{"formula": "Ta₃Al₃C", "sg": "Fd-3m, #227", "xc": "r2SCAN", "density of states at the Fermi energy [per eV per atom]": 0.39}
{"formula": "NiAu₂Sn₄", "sg": "R-3m, #166", "xc": "r2SCAN", "absorption cross section per unit volume of a small sphere in water from 400 to 700 nm [μm²/μm³]": 11, "absorption cross section per unit volume of a small sphere in water from 700 to 1350 nm [μm²/μm³]": 3.5}
{"formula": "Ag₂GeS₃", "sg": "P2₁/c, #14", "xc": "r2SCAN", "average partial charge on silver by Bader partitioning [e]": 0.45, "average partial charge on germanium by Bader partitioning [e]": 1.41, "average partial charge on sulfur by Bader partitioning [e]": -0.77}
{"formula": "KGdPdO₃", "sg": "C2/m, #12", "xc": "r2SCAN", "per-atom electron population of the occupied Pd(4d) states": 8.5, "mean energy of the filled palladium 4d states measured from the valence band edge [eV]": -2.46, "per-atom electron population of the occupied O(2p) states": 5.0, "mean energy of the filled oxygen 2p states measured from the valence band edge [eV]": -2.94}